First-principles data

## Mn6NiZnSn (P3m1)
r2SCAN results
strain at the best simple match to Co(0001) that keeps its symmetry: 1.5 %